Calculated properties

PET-OMAD-S (machine-learned potential) run on Zn4CdS3Te2 [R3m, No. 160], (11-20)-plane biaxial strain: -0.75% finished: lowest optical-branch frequency at the BZ center (negative for an imaginary mode) = 23.33 cm-1
r2SCAN run on Cd2MgSeSTe [Cm, No. 8], (001)-plane biaxial strain: +1% finished: lowest optical-branch frequency at the BZ center (negative for an imaginary mode) = 48.07 cm-1
PET-OMat-S (machine-learned potential) run on Na2Rh [Fm-3m] finished: formation energy per atom = 0.7 eV atom⁻¹
optPBE-vdW run on PbZnLa [P63mc, No. 186] finished: density of states within about 0.2 eV of the Fermi energy = 0.746 states/eV per atom
r2SCAN run on bct In finished: ρ(300 K) = 11 micro-ohm cm; vs measured: resistivity = 8.77 μΩ cm (295 K)
r2SCAN run on Zn4Cd2S3Se3 [P3m1, No. 156], (10-10)-plane biaxial strain: +0.5% finished: lowest optical-branch frequency at the BZ center (negative for an imaginary mode) = 27.74 cm-1
DD-RSH-CAM run on tetragonal ZrO2 finished: calculated minimum direct band gap = 6.718 eV; vs measured: ZrO2 (tetragonal, P42/nmc): smallest direct gap = 5.87 eV (film, nanostructure, 5 nm layers in Al2O3 nanolaminate, Al2O3 absorption subtracted, optical transmission and reflection)
PET-MAD-S 1.6 (machine-learned potential) run on InAuMg2Se4 [Cm, No. 8] finished: formation energy per atom = -0.9 eV atom⁻¹